| Compound | Symmetry | Method | Shear modulus [GPa] | Young's modulus [GPa] |
|---|---|---|---|---|
| CrP2O7 | P-1, triclinic | r2SCAN+U | 44 | 96 |
| YIn2Sn | P4/mmm, tetragonal | r2SCAN+rVV10 | 24 | 64 |
| La2Pd4GaGe3 | P-4m2, tetragonal | r²SCAN | 35 | 95 |
| Cu2BS3 | Cmc21, orthorhombic | r²SCAN | 36 | 97 |
| Sc4BS3 | Cmmm, orthorhombic | r²SCAN | 75 | 182 |
| CoPt3Bi8 | P2/m, monoclinic | r2SCAN+rVV10 | 37 | 98 |
| Na4PbO4 (sodium orthoplumbate) | Cmcm, orthorhombic | r²SCAN | 21 | 56 |
| Sc4GeTe3 | Pm-3m, cubic | r2SCAN+rVV10 | 44 | 111 |
| ordered Mg0.2Hg0.4Cd0.4Te | I-4m2, tetragonal | r²SCAN | 14 | 37 |
| Mg2In2Se5 | P-3m1, trigonal | r2SCAN+rVV10 | 18 | 46 |
| cubic BaNbO3 | - | r²SCAN | 99 | 253 |
| TcIr | P-6m2, hexagonal | r²SCAN | 210 | 528 |